DFT results

With PET-OMAD-S (machine-learned potential), we obtain for Li13Sn5 [P-3m1] (+1.6% uniaxial strain along [1-100]) a strain energy per atom of 0.624 meV atom⁻¹ and an applied uniaxial stress (σ > 0 for tension) of 0.712 GPa.